Calculated properties

| formula | symmetry | system | functional | result | experiment |
|---|---|---|---|---|---|
| In2Te | P-3m1 | - | r2SCAN | ρ 6.35 g/cm3; E$_{compound}$ − E$_{competing}$ phases 39 meV/atom; cohesive energy 2.64 eV per atom; total DOS at the Fermi energy 0.29 per eV per atom | In2Te (phase not stated): density = 6.47 g/cm³ |
| CaSb$_4$Te$_7$ | P$\bar{3}$m1, no. 164 | - | r2SCAN+rVV10 | ρ 5.98 g/cm3; E$_{compound}$ − E$_{competing}$ phases 21 meV/atom; cohesive energy 2.98 eV per atom | - |
| LaCa$_2$SbO$_6$ | P2$_1$, no. 4 | treated as non-magnetic | r2SCAN | ρ 5.31 g/cm3; cohesive energy 5.69 eV per atom | - |
| FeMg$_2$O$_4$ | Cmmm, no. 65 | - | r2SCAN+U | ρ 3.92 g/cm3; E$_{compound}$ − E$_{competing}$ phases 65 meV/atom | - |
| ternary skutterudite Sn$_3$Co$_2$Se$_3$ | - | - | r2SCAN | ρ 7.11 g/cm3; E$_{compound}$ − E$_{competing}$ phases -4 meV/atom; cohesive energy 3.70 eV per atom | - |
| FeMnSi$_2$ | P2$_1$, no. 4 | - | r2SCAN | ρ 6.10 g/cm3; E$_{compound}$ − E$_{competing}$ phases 40 meV/atom; cohesive energy 4.60 eV per atom; total DOS at the Fermi energy 0.50 per eV per atom | - |
| TlCs$_3$F$_6$ | I4/mmm, no. 139 | - | r2SCAN | ρ 4.87 g/cm3; E$_{compound}$ − E$_{competing}$ phases 66 meV/atom; cohesive energy 3.52 eV per atom | - |
| CsBrF$_6$ | R$\bar{3}$, no. 148 | - | r2SCAN | ρ 3.78 g/cm3; E$_{compound}$ − E$_{competing}$ phases -68 meV/atom; cohesive energy 2.50 eV per atom | - |
| Sn$_3$SrTe$_4$ | P4/mmm, no. 123 | - | r2SCAN+rVV10 | ρ 5.96 g/cm3; E$_{compound}$ − E$_{competing}$ phases 28 meV/atom; cohesive energy 3.49 eV per atom | - |
| V2RuB2 | P4/mbm | - | r2SCAN | ρ 7.51 g/cm3; E$_{compound}$ − E$_{competing}$ phases 61 meV/atom; cohesive energy 6.28 eV per atom; total DOS at the Fermi energy 0.70 per eV per atom | - |
| Ag$_2$BaAs$_2$ | I4/mmm, no. 139 | - | r2SCAN | ρ 7.09 g/cm3; E$_{compound}$ − E$_{competing}$ phases 16 meV/atom; cohesive energy 3.28 eV per atom; total DOS at the Fermi energy 0.31 per eV per atom | - |
| AlVO4-type AlPO4 | P-1 | - | r2SCAN | ρ 3.30 g/cm3; E$_{compound}$ − E$_{competing}$ phases 39 meV/atom; cohesive energy 5.88 eV per atom | AlPO4 (trigonal, P3121): density = 2.566 g/cm³ (293 K) |
| Ag$_3$AsSe$_4$ | Pmn2$_1$, no. 31 | - | r2SCAN+rVV10 | ρ 6.03 g/cm3; E$_{compound}$ − E$_{competing}$ phases 39 meV/atom; cohesive energy 3.01 eV per atom | - |
| SnEuI$_4$ | P2$_1$, no. 4 | - | r2SCAN | ρ 5.09 g/cm3; E$_{compound}$ − E$_{competing}$ phases 22 meV/atom; cohesive energy 2.92 eV per atom | - |
| C15 Ru$_2$Th | - | treated as non-magnetic | r2SCAN | ρ 12.97 g/cm3; cohesive energy 6.48 eV per atom; total DOS at the Fermi energy 1.334 per eV per atom | - |
| Ga$_4$Ti$_2$Sc | I4/mmm, no. 139 | treated as non-magnetic | r2SCAN | ρ 5.95 g/cm3; cohesive energy 4.11 eV per atom; total DOS at the Fermi energy 0.642 per eV per atom | - |